Simulation summary

compound  space group  case  experiment  functional  remark  result
AgGaSTe  I212121  -  -  optB88-vdW  doubtful  hole effective mass (harmonic mean over directions) 0.583 m_0
gallium arsenate  C2221  -  -  PBE0  -  calculated direct band gap 6.258 eV
HgMg3SeTe3  P3m1  -  -  DFT-HSE06  -  cell volume per atom 32.2 Å³ per atom
thallium hexafluoroarsenate  R-3  under biaxial strain of +1.5% in the (11-20) plane  -  DFT-r2SCAN  -  strain-induced change in total energy 0.817 meV per atom; average in-plane stress (σ_xx + σ_yy)/2 (tensile > 0) 0.548 GPa
CaPd5Si  P4/mmm  -  -  SevenNet-l3i5 (machine-learned potential)  -  bulk modulus B_0 121 GPa
CdCs2La2Se6Zn  Amm2  cell parameters taken from Cs2La2ZnCdTe6  -  DFT-PBEsol  -  lowest optical-branch frequency at the BZ center (negative for an imaginary mode) 24.25 cm-1; orientationally averaged electronic relative permittivity ε_r,∞ 4.915; zero-frequency electronic refractive index (directional average) 2.217
C4Si3Ti  Pmm2  -  -  DFT-r2SCAN  -  enthalpy of formation -0.26 eV/atom
La3CdAl3Ge2  P-62m  -  -  DFT-r2SCAN  -  cell volume per atom 23.9 Å³ per atom
vanadium disulfide  R3m  -3.6% uniaxial strain parallel to [1-100]  -  PBEsol+DMFT  -  calculated bandgap 0.00 eV
Fr2I6MgZn  P-3m1  -  -  optB88-vdW  -  electron effective mass m* 0.61 m_0
LaMg2Zn2  I4/mmm  (110) plane strained biaxially by -3%, remaining dimensions unchanged  -  r2SCAN+SOC  -  electronic density of states near the Fermi level (within about 0.2 eV) 0.796 states/eV per atom; strain-induced change in total energy 17.51 meV per atom; average in-plane stress (σ_xx + σ_yy)/2 (tensile > 0) -4.316 GPa
zincblende aluminum antimonide  -  -  band gap 1.65 eV (zincblende)  DD-RSH-CAM  -  calculated bandgap 1.70 eV
As4Si3  Fd-3m  -  -  DFT-r2SCAN  -  electronic density of states near the Fermi level (within about 0.4 eV) 0.407 states/eV per atom
Cu2SrTe2  I4/mmm  -  -  DFT-HSE06  -  calculated bandgap 1.18 eV
Au2TaTi5  P-4m2  -  -  r2SCAN+D3(BJ)-ATM  -  cell volume per atom 16.4 Å³ per atom
AgI6NaSn2  R3  -  -  WC  -  electron effective mass m* 0.52 m_0